Crystal, Symmetry, Functional, Mean Bader basin volume (Hf) [Å³], Mean Bader basin volume (Mn) [Å³], Mean Bader basin volume (Al) [Å³]
HfMnAl2, P4/mmm, DFT (r2SCAN), 16.4, 16.6, 16.8